- Hg2Zn2SeTe3 (space group P3m1): PET-OMat-S (machine-learned potential) second-order elastic constant C44 14.25 GPa, polycrystalline Poisson's ratio ν (Hill average) 0.314, aggregate compressional wave velocity VP 3.072 km/s, polycrystalline shear wave velocity 1.601 km/s, ΘD (elastic) 168.6 K
- Au2Cu3NiBi2 (space group Amm2): MS-PBEl DOS near EF (about ±0.2 eV) 0.419 states/eV per atom
- P4SiSe8 (space group F-43m): SevenNet-0 (machine-learned potential) second-order elastic constant C11 -107.2 GPa, second-order elastic constant C12 96.60 GPa, second-order elastic constant C44 1.60 GPa
- Co5Al6 (space group Immm): HSEsol atomic volume 11.7 Å3/atom
- BaLa2Ir (space group R-3m): r²SCAN+SOC (remark: doubtful) average vF 2.940 10⁵ m/s
- C6H4Br2O2Se (space group Pc), at 2 GPa: r²SCAN+D3(BJ) first-shell O bond distance (max.) 1.445 Å, volume change -10.99 %
- V4TiC5 (space group R-3m): hybrid DFT (HSE06) calculated bandgap 0.00 eV
- Sn3S (space group Pmm2), +3% (001) biaxial strain, out-of-plane dimension fixed: vdW-DF-cx (remark: doubtful: the k-mesh, or the interpolation on it, may be too coarse) DOS near EF (about ±0.2 eV) 0.421 states/eV per atom, average vF 7.384 10⁵ m/s
- Ni8AgIn3 (space group P-6m2): DFT (PBEsol) lattice parameter a 4.250 Å, unit cell dimension c 10.16 Å, calculated density 9.637 g/cm³, average nearest-neighbour interatomic distance 2.473 Å
- TiAlO3 (space group Pnma): BEEF-vdW atomic volume 9.3 Å3/atom
- Ba2C2Cl (space group C2/c): SG4 (remark: doubtful: it includes the strain energy of another functional's geometry) ΔHf -0.71 eV/atom
- LuFeC2 (space group P4/nmm): DFT (PBEsol) (remark: without LO-TO splitting) top zone-centre optical mode 1089 cm^-1
- Zr5Sb4 (space group P6_3/mcm), ε_biax = -1% in the (11-20) plane: DFT (r2SCAN) DOS near EF (about ±0.4 eV) 0.557 states/eV per atom, strain energy 2.742 meV atom⁻¹, average of the two in-plane principal stresses (tension taken as positive) -1.983 GPa
- SrIn2 (space group P6/mmm): DFT (LDA) (remark: doubtful) DOS near EF (about ±0.2 eV) 0.466 states/eV per atom
- Mg2HgZnSe3S (space group Cm): hybrid DFT (HSE06) minimum distance from Se to its nearest neighbors 2.473 Å, first-shell Se bond distance (max.) 2.683 Å
- Ge3Bi6SbAs2 (space group C2/m): DFT (r2SCAN) DOS near EF (about ±0.4 eV) 0.498 states/eV per atom
- BaMg3O4 (space group Cmmm): vdW-DF2 ΔHf -2.70 eV/atom
- Sb2AlNAs2 (space group P-3m1): PET-OMAD-S (machine-learned potential) atomic volume 18.7 Å3/atom
- CdSn3O4 (space group I4mm): r²SCAN+D3(BJ) ΔHf -1.30 eV/atom
- SiN2 (space group Pa-3): mBEEF (remark: doubtful) hole effective mass (harmonic mean over directions) 0.717 m_e
- PbH3BrClF (space group Pnma), at 2 GPa: rVV10 hole effective mass (harmonic mean over directions) 1.079 m_e
- orthorhombic AgCNS, uniaxial strain ε = +2% along [001]: DFT (PBEsol) hole effective mass (harmonic mean over directions) 0.856 m_e, strain energy 0.290 meV atom⁻¹, uniaxial stress σ (positive in tension) 0.305 GPa
- Ca3Ag2Ga (space group P4/mmm), ε_biax = +1% in the (100) plane: OFR2 DOS near EF (about ±0.2 eV) 0.599 states/eV per atom
- alpha-PbO (space group P4/nmm), [100], [001] shear strain component = +6.75%: rVV10 strain energy 5.167 meV atom⁻¹, shear stress component 1.172 GPa
- CrSn4C5 (space group P3m1): hybrid DFT (HSE06) DOS near EF (about ±0.2 eV) 0.054 states/eV per atom, electron spin polarization in an energy window around EF 89.47 %, maximum site-projected spin moment 2.510 μB
- S (space group P3_221): evGW0@r²SCAN calculated bandgap 4.32 eV; vs experimental value: S (native sulfur, Fddd): band gap 2.6 eV (approximate)
- Nb2ZrTaW4Si4 (space group Amm2): PET-MAD-S 1.6 (machine-learned potential) ΔHf -0.40 eV/atom
- Nb4Mo8IrRh3 (space group Cm), ε_biax = +1.5% in the (001) plane: hybrid DFT (HSE06) atomic volume 15.9 Å3/atom
- VAl8 (space group I4/mmm): DFT (r2SCAN) total magnetic moment per atom 0.19 μB/atom
- Ba2Ru2AsPF2 (space group Imma), [100], [001] shear strain component = +4.5%: DFT (r2SCAN) average nearest-neighbour interatomic distance 2.472 Å, minimum distance from As to its nearest neighbors 2.436 Å, first-shell As bond distance (max.) 2.454 Å
- YSc2Sb3 (space group I4/mmm): vdW-DF3-opt1 ΔHf -1.07 eV/atom
- Zn2HgSe2Te (space group Cm): WC electron band mass 0.05 m_e